Q: What does HSE give for a (101) film of Hf3Si2 (about 8 Å thick)?
A: The calculated bandgap is 0.00 eV.

Task: estimate the HSE06+D3(BJ) result for Nb2Mo3S7Se3 (space group Cm).
Answer: calculated bandgap 0.00 eV

Task: estimate the HSE06@PBE result for AlBN<sub>2</sub> (space group #156).
Answer: calculated bandgap 5.54 eV

Q: What does HSE give for the (010) face of ordered InP<sub>0.5</sub>As<sub>0.5</sub> (space group #26) (7.3 Å film)?
A: The calculated bandgap is 1.58 eV.

Task: estimate the HSE result for the (110) surface of Co4CuGa5 (space group P4/mmm) (6.0 Å film).
Answer: calculated bandgap 0.00 eV

Task: estimate the mBEEF result for the (111) face of Co<sub>3</sub>Ni (space group #221) (4.0 Å film).
Answer: calculated bandgap 0.00 eV

Task: estimate the SG4 result for Ni2PdSn4 (space group C2/m).
Answer: calculated bandgap 0.00 eV

Q: What does GGA-PBEsol give for the (110) face of SrV<sub>3</sub>O<sub>8</sub> (space group #12) (14.0 Å film)?
A: The calculated bandgap is 0.00 eV.

Task: estimate the HSE result for the (11-20) face of Ba<sub>2</sub>Pt<sub>6</sub>SiAs (space group #166) (13.4 Å film).
Answer: calculated bandgap 0.00 eV

Q: What does MS-B86bl give for the (110) face of CaSc<sub>2</sub>Pt<sub>3</sub> (space group #123) (9.2 Å film)?
A: The calculated bandgap is 0.00 eV.

Task: estimate the HSE06+D3(BJ) result for a two-dimensional crystal of ordered Hf<sub>0.4</sub>Zr<sub>0.2</sub>Ti<sub>0.4</sub>S<sub>2</sub> (space group #12) (2 layers).
Answer: calculated bandgap 1.35 eV

Q: What does evGW@r2SCAN give for ordered BaPbHf<sub>0.5</sub>Zr<sub>1.5</sub>O<sub>6</sub> (space group #115)?
A: The calculated bandgap is 3.78 eV.

Task: estimate the r²SCAN result for the (11-20) surface of Lu2O2Se (space group P-3m1) (3.7 Å film).
Answer: calculated bandgap 2.58 eV

Task: estimate the N12 result for Sc<sub>3</sub>GeN (space group #127).
Answer: calculated bandgap 0.00 eV

Task: estimate the HSE result for Cd<sub>3</sub>Se<sub>2</sub>Te (space group #44).
Answer: calculated bandgap 1.30 eV

Task: estimate the GGA-PBEsol result for a (001) film of Sc2NiAl4Si2 (about 9 Å thick (on the ordered crystal's own axes), with Lu for the outermost Sc).
Answer: calculated bandgap 0.00 eV